Computed values

alpha-cristobalite SiO2 (101) surface carrying 4.9 × 10¹⁴ single silanols/cm², band of the antisymmetric C-H stretch of CH3 bonded to Si (4 modes per cell) at the reacting site after the step O-H* + SiMe3(NEt2) → O-SiMe2(NEt2)* + CH4, 1.6 nm² per periodic cell
functional: r2SCAN+rVV10
remark: such values missed their lab check in r2SCAN+rVV10; the product may have lower forms
intensity-weighted band centre (harmonic): 3102 cm^-1
ν_anh (Morse estimate): 2976 cm^-1
ν̃_harm with H replaced by ²H: 2294 cm^-1